Computed values

1. hexagonal ordered Mg₀.₅Zn₀.₅O (P6̄m2), (112̄0) face, film thickness 7.0 Å: GLLB-SC theoretical VBM–CBM gap 3.31 eV [experiment: Mg0.5Zn0.5O (alloy): band gap = 4.5 eV (film)]